Ta2N (P-3m1), randomly placed Mo atoms on Ta sites, 3.0 per 100 lattice sites, or 5% of the Ta sites
functional: r2SCAN on PBEsol geometries
rough proportion of the projected density of states (PDOS) at the Fermi energy due to tantalum: 87 %
rough proportion of the projected density of states (PDOS) at the Fermi energy due to nitrogen: 5 %
rough proportion of the projected density of states (PDOS) at the Fermi energy due to molybdenum: 8 %